Calculated properties

ZnNiLa2 (space group Amm2), at 3 GPa by DFT-r2SCAN (remark: without LO-TO splitting) → highest-frequency Γ mode without LO–TO splitting 183 cm⁻¹